Calculated properties

Rb₄PbMg₃F₁₂ [Im3̄m, No. 229]; r2SCAN; F 2p electron count per atom (filled states): 5.8; band center ε_2p − E_VBM of occupied F states: -2.46 eV
MgPtAl [P6̄2m, No. 189]; r2SCAN; intraband plasma frequency: 5.54 eV; v_F,rms: 7.84 ×10⁵ m/s; product of electrical resistivity ρ and carrier mean free path λ: 13.0 ×10⁻¹⁶ Ω m²; lowest Drude plasma frequency: 5.48 eV; maximum Drude plasma frequency: 5.57 eV; electrical resistivity times electron mean free path (ρ·λ) for transport along the best axis: 12.5 ×10⁻¹⁶ Ω m²
TiV₃Sb₂(PO₄)₆ [P1, No. 1]; r2SCAN+U; electron m* at 13° relative to the c axis: 16 m_0; CB effective mass m_e* at 4° from the a* direction: 30 m_0
GdDyCu₂O₄ [P3̄m1, No. 164]; r2SCAN; net magnetic moment excluding Dy 4f moments: 0.00 μB per formula unit
La2SnSe5 [Pbam]; r2SCAN+rVV10; elastic tensor component C44: 46.6 GPa; elastic tensor component C55: 39.8 GPa; elastic tensor component C66: 25.4 GPa
CeAgH₂Br₈ [P1̄, No. 2]; r2SCAN+rVV10; density of states effective mass for electrons: 7.4 m_0; CB effective density of states at 300 K: 5e+20 cm⁻³; spacing of the two lowest conduction bands in the spin channel of the CBM: 0.58 eV; hole effective mass m_p*: 2.8 m_0; hole density-of-states effective mass: 5.0 m_0; VB effective density of states at 300 K: 2.8e+20 cm⁻³
KTl₂TiCl₆ [P1̄, No. 2]; r2SCAN+U+rVV10; E above hull: 15 meV/atom; ρ: 4.13 g cm⁻³; formation energy E_f calculated with spin–orbit coupling (SOC): -1.652 eV atom⁻¹
KAuPuSe₃ [Cmcm, No. 63]; r2SCAN+rVV10; average net Bader charge per K atom: 0.82 e; average net Bader charge per Au atom: -0.17 e; average net Bader charge per Pu atom: 1.79 e; average net Bader charge per Se atom: -0.81 e